With HSEsol, we obtain for an orthorhombic SiGe(010) slab (Fmmm) (d_slab = 14.3 Å, hydrogen termination) an electron affinity of 3.70 eV.

Calculations on a beta2-Na2ThF6(10-10) slab (5.2 Å slab) with HSE06 yield an electron affinity of 0.97 eV.

With SCAN+rVV10, we obtain for a rhombohedral ZnIn4P4S(11-20) slab (R3m) (4.1 Å slab) an electron affinity of 3.65 eV.

With HSE06, we obtain for a nanosheet of trigonal cobaltic chloride (P-31m) (4L) an electron affinity of 4.88 eV.

With PBEsol, we obtain for a monoclinic CsGaSe2(100) slab (C2/c) (10.5 Å slab) an electron affinity of 2.76 eV.

With rMS-RPBEl, we obtain for a tetragonal Zn2OS(110) slab (I-42d) (7.0 Å slab) an electron affinity of 3.79 eV.

Calculations on a monoclinic Mg2AgInSe4(010) slab (Cm) (4.3 Å slab) with r2SCAN+rVV10 yield an electron affinity of 3.75 eV.

Calculations on a monoclinic In2Al3P3As2(010) slab (Cm) (8.1 Å slab) with r2SCAN yield an electron affinity of 4.03 eV.

Calculations on a monoclinic Tl4SSe(010) slab (C2/m) (8.7 Å slab) with PBEsol yield an electron affinity of 3.58 eV.

Calculations on an orthorhombic Al3PAs2(010) slab (Cmc21) (10.3 Å slab) with HSE12 yield an electron affinity of 3.56 eV.

With HSE06+D3(BJ), we obtain for a sheet of YInSe3 (R3m) (3 layers) (remark: doubtful: the run may have ended in a false, metastable or unconverged electronic or spin state) an electron affinity of 4.29 eV.

Calculations on a monoclinic Y4N2Te3(010) slab (C2/m) (4.0 Å slab) with HSE06 yield an electron affinity of 3.17 eV.

With mTASK, we obtain for an orthorhombic CaAs2(010) slab (Pnma) (7.6 Å slab) an electron affinity of 2.05 eV.

With HSE06, we obtain for a monoclinic Sr2Bi2O2Se3(010) slab (C2/m) (4.1 Å slab) an electron affinity of 2.56 eV.

With r2SCAN, we obtain for the (10-11) surface of MgZn2N2 (P-3m1) (12.8 Å film) an electron affinity of 3.26 eV.

With PBEsol, we obtain for a tetragonal AgCuHgSiS4(100) slab (I-4) (5.5 Å slab) an electron affinity of 4.67 eV.